First-principles data

crystal, symmetry, system, theory, remark, result
Zr2Y, R-3m, -, DFT-PBEsol, -, volume per atom 24.7 Å³/atom
CaLa₂HfO₆, "P2₁/c, monoclinic", -, MACE-MPA-0 (machine-learned potential), -, lowest Γ-point phonon frequency excluding acoustic modes (imaginary reported as negative) 62.59 1/cm
Zr₄C₃N, "Pm3̄m, cubic", -, DFT-PBE, -, bulk elastic modulus 231 GPa
Pb₂ZrSnO₆, "Amm2, orthorhombic", -, DFT-PBEsol, -, formation energy -2.04 eV per atom
ZrTaC₂, "Pmm2, orthorhombic", under biaxial strain of -0.75% in the (001) plane, SevenNet-l3i5 (machine-learned potential), -, volume per atom 12.0 Å³/atom
SnCdTe2, R3m, +4.5% shear strain between [1-100] and [11-20], PBE+D3(BJ), -, average nearest-neighbour interatomic distance 2.837 Å; minimum first-shell coordination distance d_min of Sn 2.865 Å; first-shell Sn bond distance (max.) 2.983 Å
In₄Al₂Sb₂PN₃, "Pm, monoclinic", -, DFT (LDA), doubtful, electronic DOS in a window of about ±0.4 eV centered on the Fermi energy 0.144 states/eV per atom
CdSnO₃ (cadmium metastannate), "C2/m, monoclinic", -, MACE-MPA-0 (machine-learned potential), -, lowest Γ-point phonon frequency excluding acoustic modes (imaginary reported as negative) 64.53 1/cm